Calculated properties

Q: What does RPBE on rescaled r²SCAN geometries give for (111) cleavage through a layer of substitutional Ru on Co sites in cobalt disilicide (CoSi₂) in Fm3̄m (C1 fluorite type, Ru density 2.05 nm⁻² (1/4 planar primitive cells), cell kept neutral, split between atomic planes 1.53 Å apart, Si as the outermost layer on each side) (remark: not checked against measurements)?
A: The change in rigid work of separation per Ru atom relative to the pure crystal is -0.32 eV, the maximum traction under rigid separation (estimated at the r2SCAN peak-traction opening) is 24.3 GPa and the relative shift of the maximum traction from the pure-crystal value, estimated at the opening of maximum traction in r2SCAN is -3.5 %.